Compound & Symmetry & System & Theory & Remark & Result \\
\hline
CaOF & C2/m & - & LAK & - & ΔH$_f$ -3.30 eV/atom \\
Si$_2$PN$_3$ & P2$_1$ & - & r2SCAN & - & orientationally averaged effective hole mass (harmonic average) 0.789 mₑ; 50th-percentile optical transition energy 6.758 eV \\
CuMg$_3$O$_4$ & R$\bar{3}$m & lattice fixed to that of CdMg$_3$O$_4$ & PBEsol+U & - & net magnetization 0.12 μ_B/atom \\
CrV$_3$P$_4$ & Pm & - & PBEsol & - & D$_{calc}$ 5.404 g/cc; ⟨d$_{NN}$⟩ 2.313 angstrom; a 5.393 angstrom; cell length b 3.091 angstrom; cell parameter along the c axis 6.059 angstrom; β (conventional cell) 90.27 ° \\
LaFeCN & P4/nmm & external pressure of 20 GPa & MS2 & - & density of electronic states g(E) within roughly 0.2 eV on either side of the Fermi level 0.380 states/eV per atom \\
Ta4TiAl3 & Fmmm & - & optB88-vdW & doubtful: it includes the strain energy of another functional's geometry & ΔH$_f$ -0.15 eV/atom \\
PbZnTe$_2$ & R3m & under biaxial strain of +1% in the (0001) plane & LDA & - & frequency of the lowest Γ-point optical mode (negative values denote imaginary frequencies) 25.92 cm⁻¹ \\
Rb$_3$TcO$_4$ & I$\bar{4}$2m & - & HLE17 & doubtful & orientationally averaged effective hole mass (harmonic average) 9.113 mₑ \\